DFT results

Compound	Space group	System	Method	Remark	Result
SnGe2O6	C2/c	-	HSE06	-	computed minimum direct band gap 4.32 eV; computed fundamental gap including spin–orbit effects 4.22 eV
Hg8Cd3WTe8S4	Cm	-	r2SCAN+rVV10	-	bulk modulus B0 42 GPa
MgHfO3	R3c	(11-20) slab	r2SCAN+rVV10	about 0.4 eV less on a face of like energy	semi-local DFT electron affinity (EA) 1.80 eV; semilocal ionization energy 7.70 eV
Cu9Au2Ge	P4/mmm	(113) slab	r2SCAN	-	surface energy σ 1.21 J/m2